Calculated properties

| Crystal | Space group | System | measured | Functional | Remark | Result |
|---|---|---|---|---|---|---|
| LiMnP | P4/nmm | (001) surface | - | r2SCAN | - | ionisation energy 3.3 eV |
| zinc tin antimonide | #115 | - | - | r2SCAN+rVV10 | - | magnetic moment 0.0 μ_B/atom |
| TiGeO4 | I41/a | - | - | r2SCAN | - | magnetic moment 0.0 μ_B/atom |
| wolframite-type manganese molybdate | #13 | - | - | r2SCAN | - | bulk modulus B$_0$ 130 GPa |
| CaFeScO$_4$ | #14 | - | - | r2SCAN+U | - | energy gain of the FM state over the most stable alternative spin configuration -50 meV per magnetic atom |
| Ca3Y7Co9RuC10 | P2 | - | - | r2SCAN | - | calculated density 5.29 g/cm3; decomposition energy (negative if stable) 81 meV per atom; cohesive energy per atom 5.57 eV per atom; density of states at the Fermi level 0.48 per eV per atom |
| SrO | P63/mmc | - | SrO (NaCl type, Fm-3m): formation enthalpy = -592 kJ/mol, or -3.068 eV/atom (298 K) | r2SCAN | - | ΔH$_f$ -2.9 eV per atom |
| Na$_3$Cu$_4$O$_8$ | #12 | - | - | r2SCAN | the magnetic order is undecided | largest local moment 0.11 Bohr magnetons; μ$_{0M}$ 0.07 T; magnitude of the spin polarisation P at the Fermi energy 97 % |
| hexagonal ditantalum nitride | #162 | - | Ta2N (P63/mmc): Young's modulus = 400 GPa (film, vacuum annealed at 600 C, on sapphire, nanoindentation) | r2SCAN | - | shear modulus 163 GPa; tensile modulus 415 GPa |
| Ti$_4$CoC$_2$ (011) surface | #63 | - | - | r2SCAN | - | surface formation energy 2.5 J m⁻² |
| AgAuF5 | C2 | - | - | r2SCAN+rVV10 | - | largest local moment 0.51 Bohr magnetons; μ$_{0M}$ 0.00 T; energy gain of the FM state over the most stable alternative spin configuration -4 meV per magnetic atom |
| RbAg(NO3)F | P-6m2 | (0001) surface | - | r2SCAN | - | surface formation energy 0.2 J m⁻² |
| bismuth uranate (011) surface | #71 | - | - | r2SCAN | - | surface formation energy 0.3 J m⁻² |
| HgZnO$_2$ | #166 | - | - | derived from DFT (r2SCAN) | - | energy gap E$_g$ of the r²SCAN calculation used as input to G₀W₀ 1.06 eV |
| BaGa$_2$TiO$_6$ | #156 | - | - | r2SCAN | - | ΔH$_f$ -2.7 eV per atom |
| Ti5VCrSb | Pmm2 | - | - | r2SCAN | - | calculated density 5.72 g/cm3; decomposition energy (negative if stable) 81 meV per atom; cohesive energy per atom 4.41 eV per atom; density of states at the Fermi level 0.90 per eV per atom |
| CoRh2 | P63/mmc | - | - | r2SCAN | - | atomic volume 13 Å^3/atom |
| CuIn$_3$Si$_2$ | #57 | - | - | r2SCAN | - | ΔH$_f$ 0.0 eV per atom |
| CoNi$_2$P | #82 | - | - | PBEsol | - | calculated density 8.18 g/cm3; density of states at the Fermi level 0.59 per eV per atom |
| cobalt monoboride | #141 | - | - | r2SCAN | the magnetic order is undecided | largest local moment 0.34 Bohr magnetons; μ$_{0M}$ 0.23 T; magnitude of the spin polarisation P at the Fermi energy 26 %; energy gain of the FM state over the most stable alternative spin configuration 2 meV per magnetic atom |
| Co$_4$Rh$_5$Pt | #164 | - | - | r2SCAN | - | computed band gap 0.0 eV |
| rock-salt chromium monotelluride (110) surface | - | - | - | r2SCAN | - | work function φ 4.3 eV |
| FeGaB | #65 | - | - | r2SCAN | - | largest local moment 1.75 Bohr magnetons; μ$_{0M}$ 0.00 T; magnitude of the spin polarisation P at the Fermi energy 0.00 %; energy gain of the FM state over the most stable alternative spin configuration -25 meV per magnetic atom |
| PbBe(CO3)2 | C2 | - | - | HSE06 | - | modulus of elasticity (HSE06) 43 GPa; shear modulus 17 GPa; bulk modulus of elasticity 32 GPa; smallest directional shear modulus 2.8 GPa; fraction of the volume contraction along the least compressible direction -20.0 % |